{"formula": "Ge5Sn7", "sg": "Pmm2", "xc": "DFT (r2SCAN)", "remark": "doubtful: it includes the strain energy of another functional's geometry", "formation energy from the elements [eV per atom]": 0.05}
{"formula": "Ni3Ga2Sn2", "sg": "Cm", "xc": "DFT (LDA)", "formation energy from the elements [eV per atom]": -0.23}
{"formula": "PtPd4NiSi3", "sg": "Pm", "xc": "DFT (PBEsol)", "formation energy from the elements [eV per atom]": -0.66}
{"formula": "GeZn6O7", "sg": "C2/m", "xc": "DFT (LDA)", "formation energy from the elements [eV per atom]": -1.71}